DFT results

adsorbed CH3CH(CH3)OH on Mo(110) (cyclopentadienyl precoverage 2.3 nm⁻²), A = 1.75 nm² by RPBE//rev-vdW-DF2 (remark: the same calculation in rev-vdW-DF2 missed its lab check on clean surfaces) → adsorbate binding energy (negative = attractive) 0.53 eV